wurtzite gallium mononitride (P63mc), Mn_{Ga}–P_{N} center, charge +2, spin 1, about C3v symmetry, nucleus: Ga with 4 N at 1.91 to 2.02 Å, 2.96 Å from the atom with the most spin, mean of 3 alike by DD-PBE0 on HSE06 geometries → ⁶⁹Ga quadrupole coupling constant 29.1 MHz, atomic spin population (Voronoi partitioning) 0.009 electrons
β-Ga2O3 (C2/m), Au on Ga's site, charge +1, spin 1/2, on the Ga site with 6 O at a mean 2.00 Å, about C1 symmetry, nucleus: Ga with 4 O at 1.83 to 1.85 Å, 3.42 Å from the atom with the most spin by PBEsol on HSE06 geometries → ⁶⁹Ga quadrupole coupling constant 12.3 MHz, atomic spin population (Voronoi partitioning) 0.004 electrons